Compound	Symmetry	Functional	Remark	Enthalpy of mixing ΔH_mix with respect to pure Fm3̄m iridium and Fm3̄m silver [meV per atom]
AgIr₃	No. 221	WC	doubtful: it includes the strain energy of another functional's geometry	475.5